First-principles data

rev-vdW-DF2 run on the transition state for diffusion of Si into the Al-terminated Al3Ti(110) surface, 1.4 Si atoms/nm², between its most stable site up to 2.15 Å deep and that 2.15 to 5 Å deep (remark: the saddle leads to a state with a displaced host atom) finished: Δz of Si from the topmost clean-surface atoms (positive outward) = -1.85 angstrom, shortest d(Si–Ti) = 2.46 angstrom, shortest d(Si–Al) = 2.48 angstrom, Bader charge of the silicon atom = -1.58 e